Simulation summary

* InSe, sheet: TPSS computed band gap 1.62 eV
* CoTaSi₂ (Pmmm, no. 47): optB86b-vdW computed band gap 0.00 eV